Compound, Space group, Case, Method, Result
Y2AlN3, R3, -, DFT-PBEsol, lattice constant a 6.329 Å; lattice constant c 15.41 Å
wurtzite AlN, -, "neutral V_N, 36-atom cell, Al-rich", DFT-PBE, defect formation energy 3.1 eV